{"formula": "HgIn4Te2Se", "sg": "P2/m", "xc": "HSEsol", "volumetric mass density [g/cm^3]": 7.63, "energy relative to the most stable decomposition products [meV per atom]": 77}